HSE06 predicts that BaHg2F6 [P-6] has a calculated direct gap Eg^dir of 4.12 eV. HSEsol predicts that Au3 Cs1 S2 [P63/mmc, No. 194] has a calculated direct gap Eg^dir of 2.10 eV, a calculated band gap including spin-orbit coupling of 1.94 eV, a crystal density of 6.02 g/cc and an E_compound − E_competing phases of 42 meV per atom.